With PBE, we obtain for a sheet of Bi₂AsSb₃Se₄Te₅ (remark: doubtful: it includes the strain energy of another functional's geometry) an alloy formation energy referenced to the corresponding Bi₃Sb₃Se₄Te₅ and As₃Sb₃Se₄Te₅ sheets of 8.349 meV/atom.